BaSrGa2Sn2 in P4mm; r2SCAN; c-axis resistivity–mean free path product 65.56 10⁻¹⁶ Ω m²
Ta2Ru in P-3m1; PBEsol; c-axis resistivity–mean free path product 12.14 10⁻¹⁶ Ω m²
SrCa3Zn2 in P4/mmm; PBEsol; c-axis resistivity–mean free path product 19.84 10⁻¹⁶ Ω m²; Poisson's ratio (Voigt–Reuss–Hill average) 0.216; polycrystalline longitudinal elastic wave velocity vl 3.925 km s⁻¹; transverse elastic wave velocity in the polycrystal 2.363 km s⁻¹; Debye temperature from elastic constants 249.0 K
Y2TiRh3 in P4/mmm, on the lattice of Sc2TiRh3; PBEsol; c-axis resistivity–mean free path product 8.882 10⁻¹⁶ Ω m²
La2YSnN in P4/mmm; r2SCAN; c-axis resistivity–mean free path product 14.01 10⁻¹⁶ Ω m²
AlNiP in I4/mmm; r2SCAN; c-axis resistivity–mean free path product 13.94 10⁻¹⁶ Ω m²
Pt2CuAl3 in P-3m1; r2SCAN; c-axis resistivity–mean free path product 22.74 10⁻¹⁶ Ω m²
Nb2Ge3 in I4/mmm; r2SCAN; c-axis resistivity–mean free path product 12.43 10⁻¹⁶ Ω m²
PtPdTe4 in P-3m1; PBEsol; c-axis resistivity–mean free path product 14.71 10⁻¹⁶ Ω m²; Poisson's ratio (Voigt–Reuss–Hill average) 0.285; polycrystalline longitudinal elastic wave velocity vl 3.450 km s⁻¹; transverse elastic wave velocity in the polycrystal 1.893 km s⁻¹; Debye temperature from elastic constants 217.5 K
Ti4MoPd in P4/mmm; PBEsol; c-axis resistivity–mean free path product 19.41 10⁻¹⁶ Ω m²
AgLaSn in P6_3/mmc, on the lattice of MgLaSn; r2SCAN; c-axis resistivity–mean free path product 53.52 10⁻¹⁶ Ω m²
Au3Li in P4/mmm, on the lattice of Au3Zn; PBEsol; c-axis resistivity–mean free path product 9.642 10⁻¹⁶ Ω m²
Rh2Al3 in I4/mmm; r2SCAN; c-axis resistivity–mean free path product 28.90 10⁻¹⁶ Ω m²
Pt2Al3 in P-3m1; PBEsol; c-axis resistivity–mean free path product 27.85 10⁻¹⁶ Ω m²
ZrNiGe in P4/nmm; r2SCAN; c-axis resistivity–mean free path product 43.11 10⁻¹⁶ Ω m²
Ti2V2Pt in I4/mmm; r2SCAN; c-axis resistivity–mean free path product 15.78 10⁻¹⁶ Ω m²
HfScB4 in P6/mmm, 1 + 1 superlattice; r2SCAN; c-axis resistivity–mean free path product 12.79 10⁻¹⁶ Ω m²
PtAuAg2 in P-6m2; r2SCAN; c-axis resistivity–mean free path product 14.73 10⁻¹⁶ Ω m²
LaCaSi4 in I-4m2; r2SCAN; c-axis resistivity–mean free path product 36.80 10⁻¹⁶ Ω m²
Sr3CaLi2 in P4/mmm, on the lattice of Sr3CaZn2; r2SCAN; c-axis resistivity–mean free path product 17.15 10⁻¹⁶ Ω m²
Ta2Ge in I4/mcm, on the lattice of Hf2Ge; r2SCAN; c-axis resistivity–mean free path product 11.58 10⁻¹⁶ Ω m²
AgB in R-3m; r2SCAN+rVV10; c-axis resistivity–mean free path product 16.51 10⁻¹⁶ Ω m²
BaZn2AlSn in I4mm; r2SCAN; c-axis resistivity–mean free path product 19.52 10⁻¹⁶ Ω m²
BaCuGa3 in I4mm, on the lattice of BaCuSn3; r2SCAN; c-axis resistivity–mean free path product 21.63 10⁻¹⁶ Ω m²